{"formula": "CdSbAs", "sg": "P3m1, trigonal", "xc": "rev-vdW-DF2", "bulk modulus B [GPa]": 39}
{"formula": "RuWVC", "sg": "P6̄m2, hexagonal", "xc": "PBEsol", "bulk modulus B [GPa]": 301}